hafnium silicon selenide (P4/nmm, no. 129) / r2SCAN+rVV10 / density: 8.79 g/cm³ / energy above competing phases: -63 meV/atom / cohesive energy: 5.87 eV/atom / states at Fermi level: 0.10 per eV per atom [expt.: density = 8.65 g/cm³ (tetragonal, X-ray density)]
NaGaSi2O6 (Pbca), interstitial Na / r2SCAN meta-GGA / binding energy of one added Na atom: -2.51 eV / voltage for one added Na atom: -2.51 V / change of the cell's net moment with one Na atom added: 0.00 μB / voltage at which the first Na enters: -2.51 V
Ga₂Al₂Ge₄TeSe₃ (R3m, no. 160) / r2SCAN meta-GGA / formation energy: -0.5 eV per atom
RbCd₂AlTe₄ (I4̄2m, no. 121) / r2SCAN+rVV10 / shear modulus: 8 GPa / Young's modulus: 23 GPa